DFT results

1. rutile TiO2 in P42/mnm, Cr on Ti's site, net spin 1 μB at charge +1 and 2 μB at charge 0: HISS (remark: depends on the cell's size; such values missed their lab check) vertical emission energy if radiative (electron capture at charge +1) 2.15 eV
2. freestanding anatase (I41/amd) TiO2 (101) slab with 6 cation layers, p(2×1), clean surfaces, 1 Ce on Ti sites per 39 Å², dopants one cation layer below the surface: LDA on r2SCAN+rVV10 geometries (remark: not checked against measurements) solution energy (taking up fluorite CeO2 and giving off rutile TiO2) 1.847 eV per Ce, change on doping in the vacuum-level step (face near the dopants minus far face) 0.00 eV
3. splitting of H2* into 2 H* on Al-terminated Al3Ta(110) with I precoverage of 6.5 per nm², simulation cell of 1.4 nm² in the surface plane: RPBE//rev-vdW-DF2 (remark: the layer has a lower arrangement that the search missed; the layer rearranges into a higher form than its reference, and a lower one may exist; the saddle is mainly another motion than the bond's breaking) activation barrier from the adsorbed reactant 0.97 eV, energy of the transition state relative to the gas-phase reactant 0.98 eV
4. α-cristobalite SiO2(101) surface with 4.9 single silanol groups per nm², band of the O-H stretch of hydrogen-bonded OH bonded to Si (one mode per cell) at the reacting site after the step O-H* + Hf(NEt2)4 → O-Hf(NEt2)3* + HNEt2, lateral cell size 1.6 nm²: PBEsol (remark: the product may have lower forms) mean length of the stretching bonds 1.071 Å
5. elementary step HCHO* → CH2* + O* on O-covered Ru(0001) with 11.8 preadsorbed O atoms per nm², simulation cell of 1.02 nm² in the surface plane: rev-vdW-DF2 (remark: not checked against measurements) reaction energy (each species adsorbed separately) 0.04 eV
6. an extra Mo atom in borophosphosilicate glass with three B and two P to 14 Si, Fermi level at mid-gap: PBEsol on r2SCAN geometries (remark: not checked against measurements; the glass is a bond-switching model; no lower charge was tried) most stable charge state 0.00 e
7. Ta(CH3)(NH)Cl(ads) → Ta(CH3)(NH)(ads) + Cl(ads) on ε-TaN(10-11) (N termination): rev-vdW-DF2 (remark: an earlier saddle may be higher) Ta-Cl distance in the transition state (breaking bond) 2.98 Å, magnitude of the transition state's imaginary frequency (rigid slab) 15 cm-1, net Bader charge on the adsorbate in the transition state -0.23 e, zero-point correction to the forward barrier -0.02 eV
8. cassiterite (stannic oxide), In substitutional on Sn neighboring a N substitutional on O (InSn–NO), charge +3, spin 1/2, about C1 symmetry, nucleus: Sn with 6 O at 2.02 to 2.24 Å, 3.1 Å from the atom with the most spin: DD-PBE0 on HSE06 geometries net spin on the atom (in its Voronoi cell) 0.008 electrons